Simulation summary

Compound & Case & Functional & Remark & Stable charge across the gap of amorphous In3GaZn2O8 [e] \\
\hline
an O vacancy near the interface of amorphous HfO2 on amorphous In3GaZn2O8 & 2.0 Å into the amorphous HfO2 from interface 1 & HISS & one site in one model; shallow levels aren't counted; a lower structure may be missing & 2 \\
defect complex V_O + 2 F near the heterointerface of an amorphous Al2O3 film on amorphous In3GaZn2O8 & 6.7 Å into the amorphous In3GaZn2O8 from interface 2 & r2SCAN & one site in one model; shallow levels aren't counted & 0.00 \\